compound	symmetry	system	method	remark	e²qQ/h of ⁴⁷Ti [MHz]
anatase TiO2	I41/amd	N on O's site next to N on O's site, charge +1, spin 1/2, about Cs symmetry, nucleus: Ti with 4 O at 1.88 to 1.93 Å and 2 N at 1.93 to 2.09 Å, 2.09 Å from the atom with the most spin	r2SCAN on HSE06 geometries	not checked against measurements; this charge is never the stable one	36.8